Sc3Cu2Ga9 (#12), Y atom occupying a Sc lattice site (next to 2 Cu and 10 Ga), 1 in every 6 substituted / DFT-r2SCAN / density of states N(E) averaged over approximately EF ± 0.4 eV: 0.324 states/eV per atom
BaCuZnAl (R3m) / HISS / density of states N(E) averaged over approximately EF ± 0.4 eV: 0.428 states/eV per atom
Ba3Mg6CuAg2In3 (#42) / DFT (LDA) / density of states N(E) averaged over approximately EF ± 0.4 eV: 0.646 states/eV per atom
HfCoAl5 (#123) / SCAN / density of states N(E) averaged over approximately EF ± 0.4 eV: 0.331 states/eV per atom
gold (Au) (#139) / r2SCAN+SOC / density of states N(E) averaged over approximately EF ± 0.4 eV: 0.280 states/eV per atom
La2YGaN (#123), neutral vacant Y site, 30-atom simulation cell / DFT-HSE06 / density of states N(E) averaged over approximately EF ± 0.4 eV: 0.359 states/eV per atom
Y2ZrN3 (#139), La atom occupying an Y lattice site, 1 in every 10 substituted / BEEF-vdW / density of states N(E) averaged over approximately EF ± 0.4 eV: 0.203 states/eV per atom
SrTaIr2Al (#119), Si atom occupying an Al lattice site, 1 in every 5 substituted / DFT-HSE06 / density of states N(E) averaged over approximately EF ± 0.4 eV: 0.546 states/eV per atom
Ba2GaSn6 (#225), Si atom occupying a Ga lattice site, 1 in every 4 substituted / optB88-vdW / density of states N(E) averaged over approximately EF ± 0.4 eV: 0.514 states/eV per atom
HfTi5C3 (#12), neutral vacant Hf site, 36-atom simulation cell / DFT-r2SCAN / density of states N(E) averaged over approximately EF ± 0.4 eV: 0.676 states/eV per atom
Y3PdIn5 (#157), neutral antisite In on the Y sublattice, 27-atom simulation cell / DFT-HSE06 / density of states N(E) averaged over approximately EF ± 0.4 eV: 0.291 states/eV per atom
Y4BiTe3 (I4/mmm) / DFT (LDA) / density of states N(E) averaged over approximately EF ± 0.4 eV: 0.548 states/eV per atom